First-principles data

RbMgAuTe2 (Cmme) by OFR2 → electron effective mass m* 0.36 m_e
rhombohedral BaTiO3 (R3m) by DFT-HSE06 → electron effective mass m* 1.28 m_e; vs measured: BaTiO3 (phase not stated): electron mass 10 m_e (smallest effective mass, slightly oxygen-deficient)
AgAl2CuTe4 (No. 121) by N12 → electron effective mass m* 0.10 m_e
AlCuSTe (No. 9) by DFT-PBEsol → electron effective mass m* 0.15 m_e
CdMgSe2TeZn (No. 36) by PBEsol+D3 → electron effective mass m* 0.11 m_e
Ga2S3 (Cmc21), sheet, 1 layer by r2SCAN+D3(BJ) (remark: doubtful) → electron effective mass m* 0.64 m_e
Al2GeO5 (Cmcm) by DFT-r2SCAN → electron effective mass m* 0.46 m_e
ordered InP0.8Sb0.2 (No. 82) by DFT-r2SCAN → electron effective mass m* 0.06 m_e
LiPbRhZr (No. 216) by DFT-r2SCAN → electron effective mass m* 2.31 m_e
Mg3ZnW4N8 (C2/m) by DFT-r2SCAN → electron effective mass m* 0.72 m_e
AgCu3O8Sc4 (No. 166) by DFT-PBEsol → electron effective mass m* 0.61 m_e
Ag3CsP2Rb2 (No. 166) by TM → electron effective mass m* 0.29 m_e
BeHSbSr (No. 156) by DFT-HSE06 → electron effective mass m* 0.46 m_e
Pb3Se2Sn2Te3 (No. 12) by MVS (remark: doubtful) → electron effective mass m* 0.17 m_e
orthorhombic stannous selenide (No. 62) by r2SCAN+rVV10 → electron effective mass m* 0.22 m_e
Br3CaTl (No. 11) by r2SCAN+rVV10 → electron effective mass m* 0.61 m_e
Cd2SSe3TeZn3 (No. 6) by DFT-PBEsol → electron effective mass m* 0.08 m_e
Cs2Cu2Cd2Se3S (Cm) by DFT-PBEsol → electron effective mass m* 0.28 m_e
Br4CrLi (No. 10), two-dimensional crystal, 1-layer-thick film by r2SCAN+rVV10 → electron effective mass m* 1.16 m_e
SSb4Se4Te (No. 12) by BEEF-vdW → electron effective mass m* 0.17 m_e
Ag4Al3GaSe8 (No. 1) by DFT-r2SCAN → electron effective mass m* 0.15 m_e
BeTe2Zn (No. 26) by r2SCAN+rVV10 → electron effective mass m* 0.32 m_e
InGaAl2S4Se2 (Cm) by r2SCAN+D3(BJ) → electron effective mass m* 0.31 m_e
Ba3CaN2Sb2Zn2 (No. 6) by DFT-PBEsol (remark: doubtful: the gap is so narrow that the bands may be inverted) → electron effective mass m* 0.83 m_e